r2SCAN+D3(BJ) predicts that NbWMoSe₆ (#8) (at p = 3 GPa) has a volume of 19.7 Å³ per atom.
HSE06 gives TiRuO₃ (#161) a calculated smallest direct gap of 1.398 eV.